First-principles data

pristine (111) facet of Cu, ordered monolayer of the alkyne C14H26 (R-C≡CH → RCC* + ½ H2, R = dodecyl), 5.21 × 10¹⁴ molecules/cm², 2 per cell / optB88-vdW on rev-vdW-DF2 geometries (remark: not checked against measurements; noisy by about 0.05 eV) / substrate workfunction (WF) before SAM deposition 5.09 eV